rev-vdW-DF2 predicts that a sheet of Pt3SeS5 (Cm) (1 layer) (remark: doubtful) has an electron affinity χ of 4.41 eV.
r2SCAN predicts that the (11-20) surface of La2LuScO6 (P-6m2) (5.6 Å film) has an electron affinity χ of 1.40 eV.
PBEsol predicts that the (100) surface of Mg2AgAlSe4 (I-42m) (11.9 Å film) has an electron affinity χ of 4.78 eV.
r2SCAN predicts that the (001) surface plane of Mg1 O5 Ti1 Zr1 (C2/m) (10.2-Å-thick slab) has an electron affinity χ of 3.62 eV.
r²SCAN+D3(BJ) predicts that a nanosheet of At1 Br1 Mg1 (C2/m) (layer number N = 1) has an electron affinity χ of 2.27 eV.
r²SCAN+rVV10 gives the (010) surface plane of Nb1 O6 Sc1 Sr2 (P21/c) (11.4-Å-thick slab) an electron affinity χ of 2.65 eV.
PBEsol predicts that the (100) surface of BaZnO2 (Pnma) (6.0 Å film) has an electron affinity χ of 1.73 eV.
HSE06 predicts that the (11-20) surface of CsYCdBr6 (P312) (14.3 Å film) has an electron affinity χ of 3.32 eV.
HSE12s+SOC gives the (100) surface plane of Ga5 P4 Sb1 (I-4) (8.8-Å-thick slab) an electron affinity χ of 3.47 eV.
r²SCAN+rVV10 predicts that a nanosheet of CdI2-type CoBr2 (thickness of 2 layers) has an electron affinity χ of 5.15 eV.
r2SCAN gives the (010) surface plane of In2 P1 Sb1 (Cm) (8.8-Å-thick slab) an electron affinity χ of 3.74 eV.
LDA predicts that the (100) surface plane of Ag1 Ga1 Mg2 S4 (I-42m) (14.2-Å-thick slab) has an electron affinity χ of 4.88 eV.
HSE06 predicts that the (100) surface of Rb2CdSnTe4 (I-42m) (4.4 Å film) has an electron affinity χ of 3.38 eV.
r²SCAN+D3(BJ) predicts that the (100) surface plane of Ga1 In5 P6 (C2) (6.2-Å-thick slab) has an electron affinity χ of 4.36 eV.
HSE06 predicts that the (110) surface plane of O3 Pb1 Sn1 (C2/m) (12.7-Å-thick slab) has an electron affinity χ of 2.89 eV.
HSE06 gives the (100) surface of Cs2CaI4 (I4/mmm) (15.1 Å film) an electron affinity χ of 1.57 eV.
r2SCAN gives the (100) surface plane of Ga1 I2 (C2) (8.2-Å-thick slab) an electron affinity χ of 3.62 eV.
rVV10 predicts that a nanosheet of Cl2 N2 S3 (P21) (layer number N = 1) (remark: doubtful) has an electron affinity χ of 4.79 eV.
rev-vdW-DF2 gives a sheet of BiScTe3 (R3m) (1 layer) (remark: doubtful) an electron affinity χ of 4.75 eV.
PBEsol gives the (010) surface plane of K1 Li2 Sb1 (Pmmn) (14.0-Å-thick slab) an electron affinity χ of 2.01 eV.
mBEEF gives the (110) surface plane of Ba1 N3 W1 (C2/m) (14.9-Å-thick slab) an electron affinity χ of 1.30 eV.
PBEsol gives the (100) surface of RhGeTe (Pbca) (9.5 Å film) an electron affinity χ of 4.74 eV.
rMS-RPBEl predicts that the (100) surface plane of Al1 Hf1 Nb1 O6 (P42nm) (7.0-Å-thick slab) has an electron affinity χ of 4.57 eV.
LDA+U predicts that the (001) surface plane of K1 Mn1 O4 (Pnma) (7.4-Å-thick slab) has an electron affinity χ of 5.41 eV.
r2SCAN gives the (11-20) surface plane of Cl6 K1 Li1 Pd1 (P312) (6.3-Å-thick slab) an electron affinity χ of 5.35 eV.
HSE06 predicts that the (100) surface plane of Ag1 As1 Ca1 O4 (I-4) (13.9-Å-thick slab) has an electron affinity χ of 3.56 eV.
r2SCAN gives the (010) surface plane of Al2 As2 In1 N1 (Cm) (5.6-Å-thick slab) an electron affinity χ of 4.29 eV.
PBEsol gives the (100) surface of La2OSe2 (Cmc21) (4.2 Å film) an electron affinity χ of 3.13 eV.
PBEsol predicts that the (100) surface plane of Cu1 S4 Sr1 Ta1 (P21/m) (11.1-Å-thick slab) has an electron affinity χ of 5.09 eV.
r2SCAN predicts that the (11-20) surface plane of Br1 Sb1 Sr2 (R-3m) (4.7-Å-thick slab) has an electron affinity χ of 2.36 eV.
HISS predicts that the (100) surface plane of C1 Si2 Sn1 (Fmm2) (12.8-Å-thick slab) has an electron affinity χ of 3.83 eV.
HISS gives the (11-20) surface plane of As1 Cl1 Sr2 (R-3m) (11.1-Å-thick slab) an electron affinity χ of 2.39 eV.